DFT results

Si4O5N2 on Si(001), Si atom (bonded to 1 P at 2.29 Å and 3 Si at 2.32 to 2.34 Å; bonded to the added P; 2.3 Å into the Si from the interface) at a Si dangling bond (backed by three Si, a model of the Pb1 centre) with P in place of the Si (charge 0; 0.9 Å into the Si from the interface) in a stack; PBEsol ΔSCF on HSE06 geometries (remark: atoms' shifts narrowly missed their lab check; one small model of the interface; the frozen core made Si's shifts 12% too large in test molecules); Si 2p core-level binding-energy shift ΔEB from the average peak position inside the pristine silicon 0.00 eV; initial-state contribution to the Si 2p core-level shift relative to the mean line position inside the defect-free Si -0.12 eV; Si 2p XPS shift, screening part (ref. average peak position inside defect-free silicon) 0.12 eV
a-SiO₂ on monolayer MoS₂, Si atom (bonded to 4 O at 1.55 to 1.66 Å; 1.6 Å from the defect's centre; 2.4 Å into the amorphous SiO2 from the interface) at an O dangling bond (backed by one Si) (charge -1; 1.5 Å into the amorphous SiO2 from the interface) in a stack; r²SCAN ΔSCF on HSE06+D3(BJ) geometries (remark: atoms' shifts narrowly missed their lab check; one small model of the interface; the frozen core made Si's shifts 12% too large in test molecules); ΔBE(Si 2p) vs. the interior mean of defect-free amorphous SiO₂ -2.21 eV
4H-silicon carbide, Os at the Si position (OsSi), 4H polytype, charge 0, on the Si site with 4 C at 1.89 to 1.90 Å, atom: Si with 4 C at 1.86 to 1.89 Å, 3.1 Å from the defect; HSE06 ΔSCF on r²SCAN geometries (remark: such values missed their lab check; the frozen core may make Si's shifts 10 to 20% too large); Si 2p BE shift referenced to the same crystallographic site in the pristine host -0.12 eV; Si 2p BE shift referenced to the mean over Si sites in the pristine host -0.14 eV
SiO₂/4H-SiC stack with (0001) and (000-1) interfaces (model 4), Si atom (bonded to 4 O at 1.61 to 1.64 Å; 4.2 Å from the defect's centre; 2.5 Å into the amorphous SiO2 from the interface at the Si face (0001) of 4H-SiC) at a regular C-C bond with added F (charge +1; 0.2 Å into the 4H-SiC from the interface at the Si face (0001) of 4H-SiC) in a stack; PBEsol ΔSCF on HSE06 geometries (remark: atoms' shifts narrowly missed their lab check; one small model of the interface; the passivant doesn't stay bonded at the defect; a bond of the stack has broken; the named bond stays whole, and another breaks; the frozen core made Si's shifts 12% too large in test molecules; includes this model's interface dipole); shift in the silicon 2p core-electron binding energy from its mean inside the pristine 4H-SiC 2.81 eV; Si 2p ΔBE (initial-state part, ref. mean BE inside 4H-SiC without the defect) 1.50 eV; core-hole relaxation contribution to the Si 2p chemical shift vs. the defect-free 4H-SiC interior average 1.31 eV
La-doped HfO2/SiO2 on Si(001), Si atom (bonded to 1 F at 1.60 Å, 1 O at 1.64 Å and 2 Si at 2.33 Å; bonded to the added F; 0.6 Å into the Si from the Si/SiO2 interface at the channel's upper face) at a Si dangling bond (backed by two Si and one O) with added F (charge 0; 0.1 Å into the amorphous SiO2 from the Si/SiO2 interface at the channel's upper face) in a stack; PBEsol ΔSCF on HSE06 geometries (remark: atoms' shifts narrowly missed their lab check; one small model of the interface; the frozen core made Si's shifts 12% too large in test molecules); Si 2p core-level binding-energy shift ΔEB from the average peak position inside the pristine silicon 1.79 eV; initial-state contribution to the Si 2p core-level shift relative to the mean line position inside the defect-free Si 1.04 eV; Si 2p XPS shift, screening part (ref. average peak position inside defect-free silicon) 0.75 eV
SiO₂/GaN stack with interfaces on the polar GaN faces, Si atom (bonded to 3 O at 1.58 to 1.79 Å and 1 N at 1.74 Å; 1.9 Å from the defect's centre; 1.0 Å into the amorphous SiO2 from the interface at the N face (000-1) of GaN) at an O vacancy (charge +2; 2.7 Å into the amorphous SiO2 from the interface at the N face (000-1) of GaN) in a stack; r²SCAN ΔSCF on HSE06 geometries (remark: atoms' shifts narrowly missed their lab check; one small model of the interface; the frozen core made Si's shifts 12% too large in test molecules); ΔBE(Si 2p) vs. the interior mean of defect-free amorphous SiO₂ 1.42 eV
SiO₂-capped Si₀.₅Ge₀.₅(001) pseudomorphically strained to silicon, Si atom (bonded to 4 O at 1.53 to 1.69 Å; 1.5 Å from the defect's centre; 4.0 Å into the amorphous SiO2 from the interface) at an O dangling bond (backed by one Si) (charge -1; 5.5 Å into the amorphous SiO2 from the interface) in a stack; HSE06 ΔSCF (remark: atoms' shifts narrowly missed their lab check; one small model of the interface; the alloy is an ordered stand-in; the frozen core made Si's shifts 12% too large in test molecules); Si 2p core-level shift relative to the same atom in the defect-free structure -2.72 eV
SiO2 on Si0.75Ge0.25(001) strained to Si, Si atom (bonded to 3 Si at 2.32 to 2.36 Å and 1 Ge at 2.40 Å; 3.9 Å from the defect's centre; 6.3 Å into the Si0.75Ge0.25 from the interface) at a Ge vacancy (charge 0; 6.3 Å into the Si0.75Ge0.25 from the interface) in a stack; PBEsol ΔSCF on HSE06 geometries (remark: atoms' shifts narrowly missed their lab check; one small model of the interface; the alloy is an ordered stand-in; the frozen core made Si's shifts 12% too large in test molecules); Si 2p core-level shift relative to the same atom in the defect-free structure -0.26 eV; Si 2p core-level shift in the initial-state approximation, with respect to the same atom in the absence of the defect -0.19 eV; final-state term of ΔEB(Si 2p) relative to the same atom in the defect-free model -0.07 eV
Hf0.5Zr0.5O2/SiO2 on Si(001), Si atom (bonded to 3 O at 1.62 to 1.66 Å and 1 Si at 2.49 Å; 1.5 Å from the defect's centre; 0.5 Å into the amorphous SiO2 from the SiO2/Hf0.5Zr0.5O2 interface nearest the channel's lower face) at an O vacancy (charge 0; 1.7 Å into the amorphous SiO2 from the SiO2/Hf0.5Zr0.5O2 interface nearest the channel's lower face) in a stack; PBEsol ΔSCF on HSE06 geometries (remark: atoms' shifts narrowly missed their lab check; one small model of the interface; a final state kept from drawing electrons into an empty level; the frozen core made Si's shifts 12% too large in test molecules; includes this model's interface dipole); Si 2p core-level binding-energy shift ΔEB from the average peak position inside the pristine silicon 2.74 eV; initial-state contribution to the Si 2p core-level shift relative to the mean line position inside the defect-free Si 1.47 eV; Si 2p XPS shift, screening part (ref. average peak position inside defect-free silicon) 1.27 eV
m-HfO₂(001)/a-SiO₂ heterostructure, Si atom (bonded to 1 H at 1.48 Å and 4 O at 1.67 to 1.76 Å; bonded to the added H; 4.7 Å into the amorphous SiO2 from the interface) at interstitial H (charge -1; 4.7 Å into the amorphous SiO2 from the interface) in a stack; PBEsol ΔSCF on HSE06 geometries (remark: atoms' shifts narrowly missed their lab check; one small model of the interface; the frozen core made Si's shifts 12% too large in test molecules); Si 2p core-level shift relative to the same atom in the defect-free structure -2.13 eV; Si 2p core-level shift in the initial-state approximation, with respect to the same atom in the absence of the defect -1.87 eV; final-state term of ΔEB(Si 2p) relative to the same atom in the defect-free model -0.26 eV
Si₃N₄/Al₀.₂₅Ga₀.₇₅N stack with interfaces on the polar Al₀.₂₅Ga₀.₇₅N faces, Si atom (bonded to 3 N at 1.71 to 1.79 Å and 1 Se at 2.27 Å; bonded to the added Se; 2.1 Å into the amorphous Si3N4 from the interface at the metal face (0001) of Al0.25Ga0.75N) at an N dangling bond (backed by two Si and one Al) with Se in place of the N (charge 0; 1.4 Å into the amorphous Si3N4 from the interface at the metal face (0001) of Al0.25Ga0.75N) in a stack; r²SCAN ΔSCF on HSE06 geometries (remark: atoms' shifts narrowly missed their lab check; one small model of the interface; the frozen core made Si's shifts 12% too large in test molecules); Si 2p core-level shift relative to the same atom in the defect-free structure -0.39 eV
zircon (ZrSiO₄), complex of an O vacancy and Y at the Zr position (VO–YZr), charge -1, atom: Si with 3 O at 1.67 to 1.69 Å, 1.4 Å from the defect; PBEsol ΔSCF on r²SCAN geometries (remark: such values missed their lab check; the frozen core may make Si's shifts 10 to 20% too large); Si 2p core-level binding energy shift from the defect-free crystal -1.31 eV
pseudomorphic Si₀.₅Ge₀.₅/Si(001), Si atom (bonded to 1 Si at 2.36 Å and 2 Ge at 2.39 to 2.56 Å; 2.0 Å from the defect's centre; 3.5 Å into the Si0.5Ge0.5 from the interface) at a Ge vacancy (charge 0; 2.1 Å into the Si0.5Ge0.5 from the interface) in a stack; PBEsol ΔSCF on HSE06 geometries (remark: atoms' shifts narrowly missed their lab check; one small model of the interface; the frozen core made Si's shifts 12% too large in test molecules); Si 2p core-level shift relative to the same atom in the defect-free structure -0.03 eV; Si 2p core-level shift in the initial-state approximation, with respect to the same atom in the absence of the defect 0.34 eV; final-state term of ΔEB(Si 2p) relative to the same atom in the defect-free model -0.37 eV
a-SiO₂/a-InGaZnO₄ stack (model 2), Si atom (bonded to 1 H at 1.48 Å and 3 O at 1.62 to 1.64 Å; bonded to the added H; 0.8 Å into the amorphous SiO2 from the interface) at an O vacancy with added H (charge +1; 0.1 Å into the amorphous SiO2 from the interface) in a stack; HSE06 ΔSCF (remark: atoms' shifts narrowly missed their lab check; one small model of the interface; includes a wider rearrangement of the stack; the frozen core made Si's shifts 12% too large in test molecules); ΔBE(Si 2p) vs. the interior mean of defect-free amorphous SiO₂ -0.60 eV
SiO₂-covered Si(111), Si atom (bonded to 4 Si at 2.33 to 2.36 Å; 2.6 Å from the defect's centre; 7.9 Å into the Si from the other interface) at interstitial H (charge -1; 8.5 Å into the Si from the interface) in a stack; HSE06 ΔSCF (remark: atoms' shifts narrowly missed their lab check; one small model of the interface; the frozen core made Si's shifts 12% too large in test molecules); Si 2p core-level shift relative to the same atom in the defect-free structure -0.57 eV
amorphous SiO2 between TaN(001) electrodes with 4.0 more O per nm², Si atom (bonded to 3 O at 1.63 to 1.65 Å and 1 N at 1.69 Å; bonded to the added N; 2.9 Å into the amorphous SiO2 from the electrode's outer plane) at interstitial N (2.0 Å into the amorphous SiO2 from the electrode's outer plane) in a stack; r²SCAN ΔSCF (remark: atoms' shifts narrowly missed their lab check; one small model of the interface; atoms move off their sites; the frozen core made Si's shifts 12% too large in test molecules); Si 2p core-level shift relative to the same atom in the defect-free structure -0.96 eV